DFT results

Within r2SCAN ΔSCF, C on Al's site next to Cl on O's site in alpha-Al2O3 (space group R-3c) (charge 0, atom: Cl with 1 C at 2.01 Å and 3 Al at 2.18 to 2.37 Å, part of the defect) (remark: such values missed their lab check, which had only other elements) is found to have a Cl 2p BE shift referenced to the chlorine-on-oxygen defect with charge +1 of -1.00 eV, an initial-state component of the Cl 2p XPS chemical shift, referenced to chlorine substituting for oxygen in the +1 charge state of -0.45 eV and a final-state screening term in ΔEB(Cl 2p) relative to Cl_O(q = +1) of -0.55 eV.
Within PBEsol ΔSCF on r2SCAN geometries, a pair made of zirconium-site niobium and oxygen-site chlorine in monoclinic zirconia (charge -2, on the O site with 3 Zr at 2.05 to 2.16 Å, atom: Cl with 3 Zr at 2.45 to 3.27 Å, 1 Nb at 2.46 Å and 8 O at 2.67 to 3.14 Å, part of the defect) (remark: such values missed their lab check, which had only other elements) is found to have a Cl 2p BE shift referenced to the chlorine-on-oxygen defect with charge +1 of -0.86 eV.